Formula	Space group	Case	Functional	Work function [eV]
Zr3S	Cmcm	(010) surface, 10.0 Å film	r2SCAN+SOC	3.86
ordered Mg0.8Zn0.2In (101)	P4/mmm, No. 123	6.3 Å thick film	HSE06	3.97